DFT results

When SrCu8P4 in I4/m is calculated with r2SCAN, the states at the Fermi level per eV per atom of its element (Sr 4d) is 0.16, the states at the Fermi level per eV per atom of its element (Cu 3d) is 0.15 and the states at the Fermi level per eV per atom of its element (P 3p) is 0.45.
When Ag3CeCl8 in R-3m is calculated with r²SCAN+rVV10, the states at the Fermi level per eV per atom of its element (Ag 4d) is 1.02, the states at the Fermi level per eV per atom of its element (Ce 5d) is 0.076, the states at the Fermi level per eV per atom of its element (Ce 4f) is 0.24 and the states at the Fermi level per eV per atom of its element (Cl 3p) is 0.48.
We ran r2SCAN on Mg5Ir in C2/m and found that its states at the Fermi level per eV per atom of its element (Ir 5d) is 0.30.
When tetragonal Ni$_{2}$PdZn$_{3}$ in P4/mmm is calculated with r2SCAN, the states at the Fermi level per eV per atom of its element (Ni 3d) is 0.44, the states at the Fermi level per eV per atom of its element (Pd 4d) is 0.11 and the states at the Fermi level per eV per atom of its element (Zn 3d) is 0.008.
When orthorhombic K$_{3}$Ga$_{2}$Sb$_{2}$ in Immm is calculated with r²SCAN+rVV10, the states at the Fermi level per eV per atom of its element (Ga 4s) is 0.002, the states at the Fermi level per eV per atom of its element (Ga 4p) is 0.47, the states at the Fermi level per eV per atom of its element (Sb 5s) is 0.003 and the states at the Fermi level per eV per atom of its element (Sb 5p) is 0.30.
When hexagonal Y$_{3}$Rh$_{2}$AgIn$_{3}$ in P$\bar{6}$2m is calculated with r2SCAN, the states at the Fermi level per eV per atom of its element (Y 4d) is 0.73, the states at the Fermi level per eV per atom of its element (Rh 4d) is 0.45, the states at the Fermi level per eV per atom of its element (Ag 4d) is 0.054, the states at the Fermi level per eV per atom of its element (In 5s) is 0.035 and the states at the Fermi level per eV per atom of its element (In 5p) is 0.66.
We ran r²SCAN+rVV10 on tetragonal KPb$_{2}$Cl$_{6}$ in P4$_{2}$/mnm and found that its states at the Fermi level per eV per atom of its element (Pb 6s) is 0.34, its states at the Fermi level per eV per atom of its element (Pb 6p) is 0.029 and its states at the Fermi level per eV per atom of its element (Cl 3p) is 0.29.
We ran r2SCAN on rhombohedral Sc$_{3}$Zr$_{5}$N$_{8}$ in R$\bar{3}$m and found that its states at the Fermi level per eV per atom of its element (Sc 3d) is 0.24, its states at the Fermi level per eV per atom of its element (Zr 4d) is 0.46 and its states at the Fermi level per eV per atom of its element (N 2p) is 0.087.
When Hf2Mn2Ga in P4/mbm is calculated with r2SCAN, the states at the Fermi level per eV per atom of its element (Hf 5d) is 0.69, the states at the Fermi level per eV per atom of its element (Mn 3d) is 0.46, the states at the Fermi level per eV per atom of its element (Ga 4s) is 0.025 and the states at the Fermi level per eV per atom of its element (Ga 4p) is 0.29.
We ran r2SCAN on KBaAu2H6 in C2/c and found that its states at the Fermi level per eV per atom of its element (Ba 5d) is 1.10, its states at the Fermi level per eV per atom of its element (Au 5d) is 0.043 and its states at the Fermi level per eV per atom of its element (H 1s) is 0.058.
We ran r2SCAN on hexagonal BaCaPd$_{8}$B$_{2}$ in P6/mmm and found that its states at the Fermi level per eV per atom of its element (Ba 5d) is 0.34, its states at the Fermi level per eV per atom of its element (Ca 3d) is 0.070, its states at the Fermi level per eV per atom of its element (Pd 4d) is 0.20 and its states at the Fermi level per eV per atom of its element (B 2p) is 0.33.
When hexagonal Cu$_{4}$AuZn in P6/mmm is calculated with r2SCAN, the states at the Fermi level per eV per atom of its element (Cu 3d) is 0.096, the states at the Fermi level per eV per atom of its element (Au 5d) is 0.078 and the states at the Fermi level per eV per atom of its element (Zn 3d) is 0.007.
When Sc3In3TiS8 in R-3m is calculated with r2SCAN, the states at the Fermi level per eV per atom of its element (Sc 3d) is 0.021, the states at the Fermi level per eV per atom of its element (In 5s) is 0.009, the states at the Fermi level per eV per atom of its element (In 5p) is 0.008, the states at the Fermi level per eV per atom of its element (Ti 3d) is 0.16 and the states at the Fermi level per eV per atom of its element (S 3p) is 0.009.
We ran r2SCAN on Sr3Pt2Sn2 in Pbcm and found that its states at the Fermi level per eV per atom of its element (Sr 4d) is 0.26, its states at the Fermi level per eV per atom of its element (Pt 5d) is 0.25, its states at the Fermi level per eV per atom of its element (Sn 5s) is 0.023 and its states at the Fermi level per eV per atom of its element (Sn 5p) is 0.49.
When Ti2TaIr in P42/mmc is calculated with r2SCAN, the states at the Fermi level per eV per atom of its element (Ti 3d) is 0.75, the states at the Fermi level per eV per atom of its element (Ta 5d) is 0.54 and the states at the Fermi level per eV per atom of its element (Ir 5d) is 0.29.
We ran r2SCAN on WIr2Pt4 in C2/m and found that its states at the Fermi level per eV per atom of its element (W 5d) is 0.55, its states at the Fermi level per eV per atom of its element (Ir 5d) is 0.80 and its states at the Fermi level per eV per atom of its element (Pt 5d) is 0.67.
When rhombohedral MnPt$_{2}$Sn$_{4}$ in R$\bar{3}$m is calculated with r2SCAN, the states at the Fermi level per eV per atom of its element (Mn 3d) is 0.19, the states at the Fermi level per eV per atom of its element (Pt 5d) is 0.11, the states at the Fermi level per eV per atom of its element (Sn 5s) is 0.043 and the states at the Fermi level per eV per atom of its element (Sn 5p) is 0.22.
When FeNi14P in P4/mmm is calculated with r2SCAN, the states at the Fermi level per eV per atom of its element (Fe 3d) is 0.41, the states at the Fermi level per eV per atom of its element (Ni 3d) is 1.14 and the states at the Fermi level per eV per atom of its element (P 3p) is 0.27.
When hexagonal CaAu$_{9}$Bi$_{2}$ in P6$_{3}$/mmc is calculated with r2SCAN, the states at the Fermi level per eV per atom of its element (Ca 3d) is 0.25, the states at the Fermi level per eV per atom of its element (Au 5d) is 0.071, the states at the Fermi level per eV per atom of its element (Bi 6s) is 0.024 and the states at the Fermi level per eV per atom of its element (Bi 6p) is 0.63.
We ran r2SCAN on Sc2Ir4GaAl in P4/mmm and found that its states at the Fermi level per eV per atom of its element (Sc 3d) is 0.045, its states at the Fermi level per eV per atom of its element (Ir 5d) is 0.10, its states at the Fermi level per eV per atom of its element (Ga 4s) is 0.00, its states at the Fermi level per eV per atom of its element (Ga 4p) is 0.025 and its states at the Fermi level per eV per atom of its element (Al 3p) is 0.023.
We ran r2SCAN on cubic Hf$_{6}$PtAu in Pm$\bar{3}$ and found that its states at the Fermi level per eV per atom of its element (Hf 5d) is 1.04, its states at the Fermi level per eV per atom of its element (Pt 5d) is 0.22 and its states at the Fermi level per eV per atom of its element (Au 5d) is 0.098.
When NbVRh in Imma is calculated with r2SCAN, the states at the Fermi level per eV per atom of its element (Nb 4d) is 1.25, the states at the Fermi level per eV per atom of its element (V 3d) is 0.93 and the states at the Fermi level per eV per atom of its element (Rh 4d) is 0.48.
We ran r2SCAN on hexagonal La$_{4}$Au$_{9}$Al$_{13}$ in P$\bar{6}$m2 and found that its states at the Fermi level per eV per atom of its element (La 5d) is 0.72, its states at the Fermi level per eV per atom of its element (La 4f) is 0.10, its states at the Fermi level per eV per atom of its element (Au 5d) is 0.086 and its states at the Fermi level per eV per atom of its element (Al 3p) is 0.31.
We ran r2SCAN on tetragonal Nb$_{2}$PdGa in P4/mmm and found that its states at the Fermi level per eV per atom of its element (Nb 4d) is 0.90, its states at the Fermi level per eV per atom of its element (Pd 4d) is 0.29, its states at the Fermi level per eV per atom of its element (Ga 4s) is 0.009 and its states at the Fermi level per eV per atom of its element (Ga 4p) is 0.16.
We ran r2SCAN on hexagonal Cr$_{2}$IrC in P6$_{3}$/mmc and found that its states at the Fermi level per eV per atom of its element (Cr 3d) is 0.86, its states at the Fermi level per eV per atom of its element (Ir 5d) is 0.62 and its states at the Fermi level per eV per atom of its element (C 2p) is 0.18.
When LaSnGe2 in P4/mmm is calculated with r2SCAN, the states at the Fermi level per eV per atom of its element (La 5d) is 0.34, the states at the Fermi level per eV per atom of its element (La 4f) is 0.20, the states at the Fermi level per eV per atom of its element (Sn 5s) is 0.071, the states at the Fermi level per eV per atom of its element (Sn 5p) is 0.39, the states at the Fermi level per eV per atom of its element (Ge 4s) is 0.065 and the states at the Fermi level per eV per atom of its element (Ge 4p) is 0.50.
We ran r2SCAN on trigonal Ti$_{3}$TaAl$_{2}$C$_{2}$ in P3m1 and found that its states at the Fermi level per eV per atom of its element (Ti 3d) is 0.57, its states at the Fermi level per eV per atom of its element (Ta 5d) is 0.51, its states at the Fermi level per eV per atom of its element (Al 3p) is 0.13 and its states at the Fermi level per eV per atom of its element (C 2p) is 0.028.
When Mo3P2 in Pnma is calculated with r2SCAN, the states at the Fermi level per eV per atom of its element (Mo 4d) is 0.80 and the states at the Fermi level per eV per atom of its element (P 3p) is 0.10.
When LaRh2PdB in P4/mmm is calculated with r2SCAN, the states at the Fermi level per eV per atom of its element (La 5d) is 0.047, the states at the Fermi level per eV per atom of its element (La 4f) is 0.011, the states at the Fermi level per eV per atom of its element (Rh 4d) is 0.11, the states at the Fermi level per eV per atom of its element (Pd 4d) is 0.070 and the states at the Fermi level per eV per atom of its element (B 2p) is 0.17.
We ran r2SCAN on orthorhombic TiAlSi in Cmcm and found that its states at the Fermi level per eV per atom of its element (Ti 3d) is 0.77, its states at the Fermi level per eV per atom of its element (Al 3p) is 0.16 and its states at the Fermi level per eV per atom of its element (Si 3p) is 0.074.
We ran r2SCAN on tetragonal Y$_{4}$MgS$_{5}$ in I4/m and found that its states at the Fermi level per eV per atom of its element (Y 4d) is 0.67 and its states at the Fermi level per eV per atom of its element (S 3p) is 0.058.
When LaScIn2 in Fm-3m is calculated with r2SCAN, the states at the Fermi level per eV per atom of its element (La 5d) is 0.56, the states at the Fermi level per eV per atom of its element (La 4f) is 0.11, the states at the Fermi level per eV per atom of its element (Sc 3d) is 0.86, the states at the Fermi level per eV per atom of its element (In 5s) is 0.057 and the states at the Fermi level per eV per atom of its element (In 5p) is 0.23.